Calculated properties

At the r2SCAN+rVV10 shifted to the HSE06 gap level, AgRbTeCl6 [P312, trigonal] shows a refractive index at 589 nm (E ⊥ c) of 2.02 and a refractive index at 589 nm for light polarized along c of 1.95.
At the r2SCAN+rVV10 shifted to the HSE06 gap level, CeKSeS [R3m, rhombohedral] shows a refractive index at 589 nm (E ⊥ c) of 2.13 and a refractive index at 589 nm for light polarized along c of 2.02.